Calculated properties

formula; symmetry; case; functional; remark; hole mass (harmonic mean over directions) [m_e]
tetragonal ZnPbO2; P4mm; uniaxially strained by -1% along [100]; rev-vdW-DF2; doubtful; 0.882